Calculations on a loss peak (mostly the umbrella of CH3 bonded to C) in the infrared difference spectrum (after less before, reacting groups only, field normal to the surface, 20 cm-1 line width) of the step O-SiH2(NHtBu)* + H2O → O-SiH2(OH)* + tBuNH2 (earlier: SiH2(NHtBu)2 binds at O-H and loses NHtBu as tBuNH2) on amorphous InGaZnO4 with 6.9 OH/nm² (in-plane cell area of 1.2 nm²) with r²SCAN+rVV10 (remark: such values missed their lab check in r2SCAN+rVV10; one small patch, and a learned potential made the glass; the product may have lower forms) yield a harmonic normal-mode frequency of 1382 cm-1. With PBEsol, we obtain for the band of the bend of OH bonded to Si (the highest in wavenumber of 3 such; one mode per cell) at the reacting site before the step O-H* + (O)2Hf(NEtMe)2* → (O)3Hf(NEtMe)* + HNEtMe (earlier: Hf(NEtMe)4 binds at O-H and loses NEtMe as HNEtMe, then the grafted group loses NEtMe as HNEtMe to another O-H) on amorphous SiO2 with 4.1 OH/nm² (in-plane cell area of 1.5 nm²) (remark: such values missed their lab check in r2SCAN+rVV10; one small patch, and a learned potential made the glass) a harmonic normal-mode frequency of 1165 cm-1. Calculations on the P_Si-O_i complex in 4H-SiC (4H polytype, charge -1, Cs symmetry, local vibrational mode: the 2nd highest of 5, mostly of atoms other than the defect's O and P, in a phonon gap) with HSE06 at r²SCAN's lattice (remark: its lab check passed, but had no case like this) yield a mode frequency (harmonic) of 689 cm-1. With r2SCAN, we obtain for the Si_In-O_i complex in bixbyite In2O3 (Ia-3, No. 206) (charge +2, C1 symmetry, local vibrational mode: the 5th highest of 5, in a phonon gap) (remark: its lab check passed, but had no case like this; may lie within the host's longitudinal optical band) a mode frequency (harmonic) of 271 cm-1, a ¹⁸O-labelled mode wavenumber in the harmonic approximation (label replacing the ¹⁶O of the defect) of 269 cm-1 and a harmonic wavenumber for ²⁸Si → ³⁰Si isotopic substitution at the Si atom of the defect of 270 cm-1. With PBEsol, we obtain for the band of the antisymmetric Si-O stretch of O bonded to C and Si (mixed with the O-C stretch of CH3 bonded to O; one mode per cell) at the reacting site after the step Si-H* + SiPh(OMe)3 → Si-SiPh(OMe)2* + MeOH on Si(100)-(2×1) with the dangling bond of each dimer atom saturated by H (in-plane cell area of 1.2 nm²) (remark: the product may have lower forms) a harmonic normal-mode frequency of 791 cm-1. With PBEsol, we obtain for the band of the twist of NH2 bonded to Hf and Si (mixed with the wag of NH2 bonded to Hf and Si; 2 modes per cell) at the reacting site after the step N-H* + HfCl4 → N-HfCl3* + HCl on (0001) face of beta-Si3N4 carrying 6.0 NH2 sites and 6.0 NH sites per nm² (in-plane cell area of 1.5 nm²) (remark: such values missed their lab check in r2SCAN+rVV10; the product may have lower forms) an ω_harm (intensity-weighted mean) of 943 cm-1. With PBEsol at r²SCAN's lattice, we obtain for B on Si's site next to O on N's site in Si2N2O (Cmc21) (charge 0, C1 symmetry, local vibrational mode: the 2nd highest of 2, in a phonon gap) (remark: its lab check passed, but had no case like this; may lie within the host's longitudinal optical band) a mode frequency (harmonic) of 802 cm-1. Calculations on the band of the bend of IrH bonded to 9 Ir (2 modes per cell) at the reacting site after the step OH* → O* + H* (earlier: OH is adsorbed alone) on bare Ir(111) (1.0 nm² cell) with r²SCAN+rVV10 (remark: such values missed their lab check in r2SCAN+rVV10; the product may have lower forms) yield an ω_harm (intensity-weighted mean) of 424 cm-1 and a harmonic wavenumber after deuteration (H → D) of 301 cm-1. With rev-vdW-DF2, we obtain for the band of the Al-O stretch of OH bonded to two Al (one mode per cell) at the reacting site after the step O-H* + SiMe2(NMe2)2 → O-SiMe2(NMe2)* + HNMe2 on hydroxylated α-Al2O3(0001) surface with 15.3 bridging OH groups per nm² (in-plane cell area of 1.4 nm²) (remark: such values missed their lab check in r2SCAN+rVV10; the product may have lower forms; less sure, as it couples to atoms that were held) a harmonic normal-mode frequency of 644 cm-1. Calculations on the band of the bend of OH bonded to two Hf (the highest in wavenumber of 4 such; one mode per cell) at the reacting site after the step O-H* + MoO2Cl2 → O-MoO2Cl* + HCl on (001) facet of monoclinic HfO2 hydroxylated to 7.6 bridging OH sites per nm² (in-plane cell area of 1.1 nm²) with r²SCAN+rVV10 (remark: such values missed their lab check in r2SCAN+rVV10; the product may have lower forms) yield a harmonic normal-mode frequency of 1215 cm-1 and a harmonic wavenumber after deuteration (H → D) of 879 cm-1. With rev-vdW-DF2, we obtain for the band of the antisymmetric deformation of CH3 bonded to Si (6 modes per cell) at the reacting site after the step S-H* + SiMe3(NMe2) → S-SiMe3* + HNMe2 on Ge(100)-(2×1) with coadsorbed SH and H (one pair per dimer, all SH along one edge of the dimer row) (in-plane cell area of 1.3 nm²) (remark: the product may have lower forms) an ω_harm (intensity-weighted mean) of 1395 cm-1. Calculations on the band of the umbrella of CH3 bonded to N (2 modes per cell) at the reacting site before the step NMe2* → MeN=CH2* + H* (earlier: NMe2 is adsorbed alone) on bare Mo(110) (1.1 nm² cell) with r²SCAN+rVV10 (remark: such values missed their lab check in r2SCAN+rVV10) yield an ω_harm (intensity-weighted mean) of 1445 cm-1 and a harmonic wavenumber after deuteration (H → D) of 1112 cm-1.